| compound | space group | method | result |
|---|---|---|---|
| Sc$_{4}$Zn$_{2}$InGa | R$\bar{3}$m, rhombohedral | DFT-r2SCAN | ρλ along the worst axis 23.6 ×10⁻¹⁶ Ω m² |
| CsCeHgTe$_{3}$ | Cmcm, orthorhombic | r2SCAN+rVV10 | net magnetization 0.0 μB/atom |